[r2SCAN+SOC] BeCuAgGeS₄ (I4̄): average volume per atom = 18 Å³/atom
[HSE06+D3(BJ)] Ti3Se2Te4 (P-3m1): average volume per atom = 23 Å³/atom
[SevenNet-l3i5 (machine-learned potential)] thortveitite-type Sc₂Ge₂O₇ (C2/m): average volume per atom = 13 Å³/atom
[DFT-r2SCAN] ordered MgSn₀.₅Si₀.₅N₂ (I4̄2m), -3% [100] uniaxial strain: average volume per atom = 12 Å³/atom